First-principles data

Task: estimate the r2SCAN+rVV10 result for the previously bare (111) facet of bixbyite-phase In2O3 on which O atoms at an areal density of 0.6 nm⁻² have each been replaced with 2 Cl (surface unit cell of 1.78 nm²) (remark: from a provisional projection).
Answer: mean Cl-In ICOHP (added Cl bonded to 2 In) -2.87 eV and mean Cl-In bond order ICOBI (added Cl bonded to 2 In) 0.40